Simulation summary

crystal & space group & case & functional & remark & conduction-band effective mass [m₀] \\
\hline
BeCd$_{2}$ZnSe$_{4}$ & No. 6 & -0.75% biaxial strain in the (100) plane & revPBE & - & 0.11 \\
PbCdSe2 & R-3m & - & revTPSS & - & 0.20 \\
PbHg2I6 & R3m & - & PBE+D3(BJ) & - & 0.48 \\
aluminium monoselenide & - & nanosheet, -0.75% uniaxial strain along a shortest lattice vector & GLLB-SC & - & 0.38 \\
Pb$_{2}$GaNbO$_{6}$ & No. 123 & - & DFT-PBE & doubtful & 0.40 \\
TaSbO$_{5}$ & No. 107 & - & AM05 & - & 0.91 \\
NaInClBr & No. 99 & - & DFT-PBEsol & doubtful & 0.54 \\
MgY$_{2}$S$_{4}$ & No. 187 & - & DFT (LDA) & - & 0.72 \\
Sr$_{2}$HfSnO$_{6}$ & No. 87 & - & mBJ & doubtful & 0.53 \\
Zn$_{2}$SeTe & No. 156 & -1.2% uniaxial strain along [0001] & PBE+D3(BJ) & - & 0.10 \\
Bi$_{5}$Sb$_{3}$Se$_{12}$ & No. 6 & +3.6% shear strain between [100] and [010] & PBE+D3(BJ) & doubtful: the k-points may have missed a band edge, or a crossing of bands & 0.60 \\
BiFe$_{2}$AlO$_{6}$ & No. 146 & -2.4% biaxial strain in the (0001) plane & revPBE & - & 1.82 \\
AgLi3H8N4 & I-4 & -3% biaxial strain in the (001) plane & AM05 & - & 0.51 \\
TiOsTe & F-43m & - & DFT-PBEsol & - & 0.20 \\
Al$_{2}$AsSb & No. 156 & - & DFT-PBEsol & - & 0.10 \\
Sc3YGaN5 & R3m & - & DFT (r2SCAN) & - & 0.33 \\